First-principles data

[HSE06-D3(BJ)//r2SCAN+rVV10 with a CCSD(T) cluster correction] α-cristobalite SiO2(101) with 4.9 Si-H per nm², etch step (*O)3SiH + HF(g) + HF(g) → (*O)2SiHF + *OH + HF(g) (HF breaking the Si-O back bond, with a second HF as the proton's relay), lateral cell size: 1.63 nm² (remark: r2SCAN+rVV10 missed its lab check on barriers): E(TS) − E(adsorbed reactants) = 1.09 eV, saddle-point energy relative to the separated-reactant asymptote = 0.51 eV, reverse barrier from the adsorbed products = 0.68 eV, overall activation barrier including desorption (largest uphill energy difference from any state to a later one) = 1.09 eV
[HSE06-D3(BJ)//r2SCAN+rVV10] fluorine-passivated Si(100)-2×1 surface with one fluorine atom on each dimer atom, etch step (*O)(*Si)(*SiF)SiF + HF(g) → (*Si)(*SiF)SiF2···*OH (HF adding across the Si-O back bond; O inserted in one of its back bonds), lateral cell size: 1.18 nm² (remark: r2SCAN+rVV10 missed its lab check on barriers): E(TS) − E(adsorbed reactants) = 1.21 eV, saddle-point energy relative to the separated-reactant asymptote = 0.87 eV, backward barrier = 0.45 eV
[RPBE//r2SCAN+rVV10] a-HfO2 with 6.7 F/nm², ligand transfer F* + SiHCl(CH3)2 → H* + SiFCl(CH3)2, which hands H to a top Hf atom (originally bonded to 5 F and 1 O), in-plane supercell area: 1.19 nm2 (remark: r2SCAN+rVV10 missed its lab check on barriers; a higher saddle may lie on the way; one patch of a glass that a learned potential made; the barrier may be largely the molecule's release from another site; the surface is metastable, as it has a lower form; this method's largest rise lies between other states): forward activation barrier starting from the adsorbed reactant = 0.95 eV, saddle-point energy relative to the separated reactants = 1.10 eV, reverse barrier from the adsorbed products = -0.12 eV, maximum energy climb along the path through desorption, from any state to a later one = 1.22 eV